SrMnSb₂ (strontium manganese antimonide) (#129) by DFT-r2SCAN => E_f -0.76 eV per atom
ZrN (Pm-3m) by DFT-r2SCAN => E_f -1.02 eV per atom [experimental value: ZrN (fcc metal lattice, Fm-3m): formation enthalpy -365.3 kJ/mol (298 K)]
Pr₂ScNbAs₂ (praseodymium scandium niobium arsenide) (#115) by DFT-r2SCAN => E_f -1.03 eV per atom
YPdZnSi₂ (yttrium palladium zinc silicide) (#119) by DFT-r2SCAN => E_f -0.78 eV per atom
WIrSi (tungsten iridium silicide) (#62) by DFT-r2SCAN => E_f -0.39 eV per atom
Cs-Au compound CsAu (#62) by r²SCAN+rVV10 => E_f -0.32 eV per atom
Ba₂Sc₄Ac₂O₁₁ (barium scandium actinium oxide) (#47) by DFT-PBE => E_f -3.32 eV per atom
Cs₄FeI₂S₂ (#65) by r²SCAN+rVV10 => E_f -1.39 eV per atom
CdInAlTe4 (I-4) by HSEsol => E_f -0.52 eV per atom
I₂NbO (#5) by r²SCAN+rVV10 => E_f -1.47 eV per atom
Ac₂ThSnS₃ (actinium thorium tin sulfide) (#9) by r²SCAN+rVV10 => E_f -1.87 eV per atom
AlSb (aluminum antimonide) (#216) by r²SCAN+rVV10 => E_f -0.24 eV per atom [experimental value: formation enthalpy -50.4 kJ/mol (zincblende, 298.15 K)]
CuVO₃ (copper vanadium oxide) (#63) by r²SCAN+U => E_f -1.75 eV per atom
B₂GaLiO₅ (#33) by DFT-r2SCAN => E_f -2.41 eV per atom
Sc₂Rh₂Ge (scandium rhodium germanide) (#139) by DFT-r2SCAN => E_f -0.41 eV per atom
LaMgCu2 (Fm-3m), no spin by DFT-PBE => E_f -0.15 eV per atom